interstitial H in a non-crystalline In-Ga-Zn mixed oxide (In:Ga:Zn = 2:1:1 by moles of metal), structure 2, 171 atoms per cell
functional: HSE
remark: a learned potential made the glass; not checked against measurements; the RPA puts such levels lower in energy
depth of the (+1/-1) level below the conduction band edge with each charge state at its most stable site and only the hydride counted at -1: -0.92 eV
E$_{CBM}$ − ε(+1/-1), each charge state in its own ground-state site: -0.44 eV

layer of atomic O on the Al/Ir-terminated IrAl(110) surface, 9.8 at./nm² of O
functional: rev-vdW-DF2
remark: this method missed its lab check on pure metals
mean adsorption energy per O atom (O taken from gaseous H2O minus H2, negative if exothermic): -0.47 eV

a-HfO$_2$ (6.7 OH/nm²), reaction Hthd → thd* + H* (by O-H scission; Hthd = 2,2,6,6-tetramethyl-3,5-heptanedione (enol)), 2.39 nm² slab cell, gas phase at 10 Pa
functional: transition-state theory on optB88-vdW//r²SCAN+rVV10
remark: r2SCAN+rVV10 missed its lab check on sticking probabilities; a lower path may exist; an unconfirmed saddle; one patch of a glass that a learned potential made; other bonds change too; the product can fall back, so it assumes a further step that takes 1 s; with estimated vibrations
lg(r$_{net}$ / s⁻¹) per site, competing pathways excluded, T = 150 °C: 0.8
lg(r$_{net}$ / s⁻¹) per site, competing pathways excluded, T = 250 °C: 0.6
lg(r$_{net}$ / s⁻¹) per site, competing pathways excluded, T = 350 °C: -0.8
lg(r$_{net}$ / s⁻¹) per site, competing pathways excluded, T = 450 °C: -2.8

monoclinic gallium(III) oxide, substitutional Ge on the Ga site, Ga_tet site, +1 charge state, n$_{def}$ = 1×10²⁰ cm⁻³, scattering by free carriers not included, isotropic average
functional: r²SCAN + T-matrix and Boltzmann transport
remark: this method missed its lab check on dopants that give free carriers; the defect's scattering is probably a little low
k$_L$ (T = 200 K): 30.3 W m⁻¹ K⁻¹
k$_L$ (T = 400 K): 13.1 W m⁻¹ K⁻¹
k$_L$ (T = 600 K): 8.45 W m⁻¹ K⁻¹